{"compound": "the aqueous cleavage of the Si-N bond of Si(OH)3-N(SiH3)2 (a cluster model of silicon nitride) by HF2⁻ with NH4⁺", "system": "3 further explicit waters, etchant at 1 mol/L, its parts already together, associative path", "method": "PBE0-D3(BJ)/SMD//B3LYP-D4", "remark": "this method missed its lab check; the change with temperature is unreliable; ωB97M-V's Si-N barriers are far below those from measured etch rates", "log10 of the Eyring rate per bond in s⁻¹ (80 °C, 1 mol/L of preassociated etchant)": 0.4}
{"compound": "SiC", "space_group": "P63mc", "system": "F substituting for C at the Si-core basal-plane 30° Shockley partial, 4H polytype, Burgers vector 1/3⟨1-100⟩, line along ⟨11-20⟩, glide plane (0001), core structure: glide set, with its core atoms paired along the line, one defect per 12.3 Å of line", "method": "HSE06 on r²SCAN geometries", "remark": "the same calculation in r2SCAN missed its lab check in Si", "binding energy to the dislocation (positive if they attract, Fermi level 0.72 eV above the valence band) [eV]": 1.02, "binding energy to the dislocation (positive if they attract, Fermi level 2.96 eV above the valence band) [eV]": 2.89}
{"compound": "SiF4 + SiH2 → SiH2FSiF3 (insertion, gas phase)", "method": "ωB97M-V//ωB97X-D3(BJ)", "remark": "this method missed its lab check on activation energies", "activation enthalpy at 298 K (from separated reactants, singlet path) [kJ/mol]": 10.5}
{"compound": "Ru(C2H5)Cl(CO)3 adsorbed on Ru(0001)", "method": "rev-vdW-DF2", "remark": "a ligand is bound by another atom than usual", "shortest bond from adsorbate Ru to surface Ru [Å]": 2.65, "shortest bond from adsorbate C to surface Ru [Å]": 2.07, "shortest bond from adsorbate Cl to surface Ru [Å]": 2.42, "longest Ru-C bond length within the adsorbate [Å]": 2.17, "C-C bond length within the adsorbate [Å]": 1.51, "longest C-O bond length within the adsorbate [Å]": 1.24}